Simulation summary

Within r²SCAN, the In$_{0.5}$Al$_{0.5}$P/In$_{0.5}$Ga$_{0.5}$P(001) heterojunction with an interfacial S_P defect (impurity sheet density 0.78×10¹⁴ cm⁻²) is found to have an E$_{seg}$ (relative to bulk In$_{0.5}$Ga$_{0.5}$P) of 0.00 eV and an E$_{seg}$ (relative to bulk In$_{0.5}$Al$_{0.5}$P) of 0.00 eV. boron occupying the silicon site at the interface of GaP grown on (001)-oriented silicon (impurity sheet density 0.84×10¹⁴ cm⁻²) was studied in r²SCAN, where its segregation energy relative to bulk silicon equals -0.25 eV.